Simulation summary

Calculations on MgPd2Cu (I4/mmm) (pair: Cu Pd) with PET-MAD, in a cluster expansion on structures that the potential relaxed and DFT didn't yield an order–disorder transition temperature from an MLIP-based cluster expansion of 2370 K, an antisite fraction at 1000 K from an MLIP-based cluster expansion of 1.1 % and an ordering energy from an MLIP-based cluster expansion of 96 meV per atom. Calculations on Zn2Li3SbO6 (C2/m) (pair: Li Zn) with PET-MAD, in a cluster expansion on structures that the potential relaxed and DFT didn't yield an order–disorder transition temperature from an MLIP-based cluster expansion of 390 K, an onset temperature of the fully disordered phase (ML-potential cluster expansion) of 1450 K, an antisite fraction at 1000 K from an MLIP-based cluster expansion of 50.5 % and an ordering energy from an MLIP-based cluster expansion of 14 meV per atom. With PET-MAD, in a cluster expansion on structures that the potential relaxed and DFT didn't, we obtain for Rh2AuSn4 (R-3m) (pair: Au Rh) an order–disorder transition temperature from an MLIP-based cluster expansion of 1890 K, an antisite fraction at 1000 K from an MLIP-based cluster expansion of 7.1 % and an ordering energy from an MLIP-based cluster expansion of 45 meV per atom. Calculations on Heusler TiCo2Si (pair: Si Ti) with PET-OMATPES, in a cluster expansion on structures that the potential relaxed and DFT didn't (remark: or higher) yield an order–disorder transition temperature from an MLIP-based cluster expansion of 4000 K and an onset temperature of the fully disordered phase (ML-potential cluster expansion) of 4000 K. Calculations on HgCu2SiSeS3 (Cm) (pair: Cu Hg) with PET-MAD, in a cluster expansion on structures that the potential relaxed and DFT didn't yield an order–disorder transition temperature from an MLIP-based cluster expansion of 1310 K, an antisite fraction at 1000 K from an MLIP-based cluster expansion of 15.2 % and an ordering energy from an MLIP-based cluster expansion of 27 meV per atom. Calculations on chalcopyrite GaCuTe2 (pair: Cu Ga) with PET-MAD, in a cluster expansion on structures that the potential relaxed and DFT didn't yield an order–disorder transition temperature from an MLIP-based cluster expansion of 1310 K, an onset temperature of the fully disordered phase (ML-potential cluster expansion) of 1390 K, an antisite fraction at 1000 K from an MLIP-based cluster expansion of 0.2 % and an ordering energy from an MLIP-based cluster expansion of 69 meV per atom. With PET-OMATPES, in a cluster expansion on structures that the potential relaxed and DFT didn't, we obtain for Ga2Fe5Si (I4/mmm) (pair: Ga Si) an order–disorder transition temperature from an MLIP-based cluster expansion of 1140 K, an antisite fraction at 1000 K from an MLIP-based cluster expansion of 22.2 % and an ordering energy from an MLIP-based cluster expansion of 24 meV per atom.